Within r²SCAN+rVV10, Hf$_{0.5}$Zr$_{0.5}$O$_{2}$ in the antipolar Pbca phase with La substituting on 6.25% of cation sites and O-site vacancies on 1.56% (compensating) plus 1.56% (uncompensated) of O sites (stress-free, one quasi-random Hf15Zr15La2O62 cell) (remark: not checked against measurements) is found to have a shortest edge of the pseudocubic cell of 5.031 Å, a middle edge of the pseudocubic cell of 5.103 Å and a longest edge of the pseudocubic cell of 5.266 Å.

Within r²SCAN+rVV10, polar orthorhombic (Pca21) HfO$_{2}$ with La on 6.25% of the cation sites and compensating vacancies on 1.56% of the O sites (clamped to the polar phase's (111) plane at +3% biaxial strain, in its own lowest orientation, one quasi-random Hf30La2O63 cell) (remark: not checked against measurements) is found to have a shortest edge of the pseudocubic cell of 5.114 Å, a middle edge of the pseudocubic cell of 5.134 Å and a longest edge of the pseudocubic cell of 5.334 Å.

ferroelectric Pca21-phase ZrO$_{2}$ with uncompensated V_O (3.12% of O sites) (clamped to the polar phase's (111) plane at -2% biaxial strain, in its own lowest orientation, Zr32O62 cell) was studied in DFT (r2SCAN) (remark: not checked against measurements), where its shortest edge of the pseudocubic cell equals 5.037 Å, its middle edge of the pseudocubic cell equals 5.046 Å and its longest edge of the pseudocubic cell equals 5.231 Å.

tetragonal HfO$_{2}$:Se (P42/nmc), 3.12% anion-site substitution (stress-free, Hf32O62Se2 cell) was studied in r²SCAN+rVV10 (remark: not checked against measurements; the tetragonal cell is distorted, and is tetragonal only on average), where its shortest edge of the pseudocubic cell equals 5.102 Å, its middle edge of the pseudocubic cell equals 5.124 Å and its longest edge of the pseudocubic cell equals 5.264 Å.

Within DFT (LDA), Ag:HfO$_{2}$ in the antipolar Pbca phase, 6.25 cation% Ag, with compensating V_O on 4.69% of O sites (stress-free, one quasi-random Hf30Ag2O61 cell) (remark: not checked against measurements) is found to have a shortest edge of the pseudocubic cell of 4.937 Å, a middle edge of the pseudocubic cell of 5.045 Å and a longest edge of the pseudocubic cell of 5.173 Å.

polar orthorhombic (Pca21) HfO$_{2}$ with La on 12.5% of the cation sites and compensating vacancies on 3.12% of the O sites (clamped to the polar phase's (001) plane at +2% biaxial strain, in its own lowest orientation, one quasi-random Hf28La4O62 cell) was studied in DFT (LDA) (remark: not checked against measurements), where its shortest edge of the pseudocubic cell equals 4.994 Å, its middle edge of the pseudocubic cell equals 5.150 Å and its longest edge of the pseudocubic cell equals 5.315 Å.

non-polar orthorhombic (Pbcn) HfO2 with Be on 3.12% of the cation sites and compensating vacancies on 1.56% of the O sites (clamped to the polar phase's (001) plane at -2% biaxial strain, in its own lowest orientation, one quasi-random Hf31BeO63 cell) was studied in r²SCAN+rVV10 (remark: not checked against measurements), where its shortest edge of the pseudocubic cell equals 4.932 Å, its middle edge of the pseudocubic cell equals 5.127 Å and its longest edge of the pseudocubic cell equals 5.696 Å.

Hf$_{0.5}$Zr$_{0.5}$O$_{2}$ + 3.12 at.% Ca + 6.25 at.% Ta (cation basis), orthorhombic Pbca, antipolar (stress-free, one quasi-random Zr15Hf14Ta2CaO64 cell) was studied in DFT (r2SCAN) (remark: not checked against measurements), where its shortest edge of the pseudocubic cell equals 5.024 Å, its middle edge of the pseudocubic cell equals 5.082 Å and its longest edge of the pseudocubic cell equals 5.248 Å.

Within r²SCAN+rVV10, Hf$_{0.75}$Zr$_{0.25}$O$_{2}$ in the orthorhombic Pbcn structure with 3.12% Ca on the cation sublattice and 1.56% charge-compensating vacancies on the O sublattice (stress-free, one quasi-random Hf23Zr8CaO63 cell) (remark: not checked against measurements) is found to have a shortest edge of the pseudocubic cell of 4.963 Å, a middle edge of the pseudocubic cell of 5.196 Å and a longest edge of the pseudocubic cell of 5.645 Å.

Within r²SCAN+rVV10, Ge/Ce co-doped tetragonal ZrO$_{2}$ (P42/nmc) with 3.12% Ge and 3.12% Ce on the cation sites (stress-free, one quasi-random Zr30GeCeO64 cell) (remark: not checked against measurements) is found to have a shortest edge of the pseudocubic cell of 5.087 Å, a middle edge of the pseudocubic cell of 5.091 Å and a longest edge of the pseudocubic cell of 5.202 Å.

Al/Mo co-substituted HfO$_{2}$ (monoclinic, P21/c) with cation fractions of 6.25% and 3.12%, respectively (stress-free, one quasi-random Hf29Al2MoO64 cell) was studied in r²SCAN+rVV10 (remark: not checked against measurements), where its shortest edge of the pseudocubic cell equals 5.071 Å, its middle edge of the pseudocubic cell equals 5.128 Å and its longest edge of the pseudocubic cell equals 5.281 Å.

Sc/Mo co-substituted HfO$_{2}$ (monoclinic, P21/c) with cation fractions of 12.5% and 6.25%, respectively (stress-free, one quasi-random Hf26Sc4Mo2O64 cell) was studied in DFT (PBEsol) (remark: not checked against measurements), where its shortest edge of the pseudocubic cell equals 5.078 Å, its middle edge of the pseudocubic cell equals 5.162 Å and its longest edge of the pseudocubic cell equals 5.249 Å.

Within DFT (LDA), antipolar orthorhombic (Pbca) ZrO2 with Sc on 12.5% of the cation sites and compensating vacancies on 3.12% of the O sites (clamped to the polar phase's (111) plane at +2% biaxial strain, in its own lowest orientation, one quasi-random Zr28Sc4O62 cell) (remark: not checked against measurements) is found to have a shortest edge of the pseudocubic cell of 5.031 Å, a middle edge of the pseudocubic cell of 5.089 Å and a longest edge of the pseudocubic cell of 5.202 Å.

tetragonal (P42/nmc) Hf0.5Zr0.5O2 with Sr on 3.12% of the cation sites, compensating vacancies on 1.56% of the O sites and uncompensated vacancies on 3.12% of the O sites (stress-free, one quasi-random Zr16Hf15SrO61 cell) was studied in DFT (r2SCAN) (remark: not checked against measurements; the tetragonal cell is distorted, and is tetragonal only on average), where its shortest edge of the pseudocubic cell equals 5.101 Å, its middle edge of the pseudocubic cell equals 5.106 Å and its longest edge of the pseudocubic cell equals 5.168 Å.

Within DFT (PBEsol), antipolar Pbca-HfO$_{2}$ with 6.25% of the host cations replaced by tin (clamped to the polar phase's (001) plane at 0% biaxial strain, in its own lowest orientation, one quasi-random Hf30Sn2O64 cell) (remark: not checked against measurements) is found to have a shortest edge of the pseudocubic cell of 4.996 Å, a middle edge of the pseudocubic cell of 5.017 Å and a longest edge of the pseudocubic cell of 5.234 Å.

Hf$_{0.5}$Zr$_{0.5}$O$_{2}$ + 3.12 at.% Mg + 6.25 at.% Ta (cation basis), orthorhombic Pbca, antipolar (stress-free, one quasi-random Zr15Hf14Ta2MgO64 cell) was studied in DFT (LDA) (remark: not checked against measurements), where its shortest edge of the pseudocubic cell equals 4.955 Å, its middle edge of the pseudocubic cell equals 5.007 Å and its longest edge of the pseudocubic cell equals 5.182 Å.

magnesium and niobium co-doped o-HfO$_{2}$ (Pbcn), dopant contents 3.12% Mg and 6.25% Nb of cation sites (stress-free, one quasi-random Hf29Nb2MgO64 cell) was studied in r²SCAN+rVV10 (remark: not checked against measurements), where its shortest edge of the pseudocubic cell equals 4.887 Å, its middle edge of the pseudocubic cell equals 5.190 Å and its longest edge of the pseudocubic cell equals 5.706 Å.

polar orthorhombic (Pca21) Hf0.5Zr0.5O2 with Be on 3.12% of the cation sites and compensating vacancies on 1.56% of the O sites (clamped to the polar phase's (001) plane at 0% biaxial strain, in its own lowest orientation, one quasi-random Zr16Hf15BeO63 cell) was studied in DFT (LDA) (remark: not checked against measurements), where its shortest edge of the pseudocubic cell equals 4.995 Å, its middle edge of the pseudocubic cell equals 5.031 Å and its longest edge of the pseudocubic cell equals 5.191 Å.

ZrO$_{2}$ + 6.25 at.% Al + 3.12 at.% W (cation basis), orthorhombic Pbca, antipolar (stress-free, one quasi-random Zr29Al2WO64 cell) was studied in r²SCAN+rVV10 (remark: not checked against measurements), where its shortest edge of the pseudocubic cell equals 5.001 Å, its middle edge of the pseudocubic cell equals 5.064 Å and its longest edge of the pseudocubic cell equals 5.227 Å.

Within DFT (r2SCAN), charge-compensated Ca-doped tetragonal ZrO$_{2}$ (P42/nmc) with Ca on 6.25% of cation sites and vacancies on 3.12% of O sites (clamped to the polar phase's (001) plane at 0% biaxial strain, in its own lowest orientation, one quasi-random Zr30Ca2O62 cell) (remark: not checked against measurements; the tetragonal cell is distorted, and is tetragonal only on average) is found to have a shortest edge of the pseudocubic cell of 5.101 Å, a middle edge of the pseudocubic cell of 5.151 Å and a longest edge of the pseudocubic cell of 5.239 Å.

Sr:HfO$_{2}$, tetragonal P42/nmc, 3.12% cation-site substitution with 1.56% compensating and 3.12% additional uncompensated O-site vacancies (stress-free, one quasi-random Hf31SrO61 cell) was studied in DFT (PBEsol) (remark: not checked against measurements; the tetragonal cell is distorted, and is tetragonal only on average), where its shortest edge of the pseudocubic cell equals 5.071 Å, its middle edge of the pseudocubic cell equals 5.079 Å and its longest edge of the pseudocubic cell equals 5.135 Å.

Within DFT (r2SCAN), polar orthorhombic (Pca21) HfO2 with N on 3.12% of the anion sites and compensating vacancies on 1.56% of the O sites (clamped to the polar phase's (111) plane at -2% biaxial strain, in its own lowest orientation, Hf32O61N2 cell) (remark: not checked against measurements) is found to have a shortest edge of the pseudocubic cell of 5.008 Å, a middle edge of the pseudocubic cell of 5.037 Å and a longest edge of the pseudocubic cell of 5.206 Å.

antipolar orthorhombic (Pbca) ZrO2 with Y on 6.25% of the cation sites and H on 3.12% of the anion sites (stress-free, one quasi-random Zr30Y2O62H2 cell) was studied in DFT (LDA) (remark: not checked against measurements), where its shortest edge of the pseudocubic cell equals 4.999 Å, its middle edge of the pseudocubic cell equals 5.050 Å and its longest edge of the pseudocubic cell equals 5.218 Å.

Within DFT (LDA), Ba:Hf$_{0.5}$Zr$_{0.5}$O$_{2}$ in the antipolar Pbca phase, 6.25 cation% Ba, with compensating V_O on 3.12% of O sites (clamped to the polar phase's (111) plane at +2% biaxial strain, in its own lowest orientation, one quasi-random Hf15Zr15Ba2O62 cell) (remark: not checked against measurements) is found to have a shortest edge of the pseudocubic cell of 5.010 Å, a middle edge of the pseudocubic cell of 5.118 Å and a longest edge of the pseudocubic cell of 5.280 Å.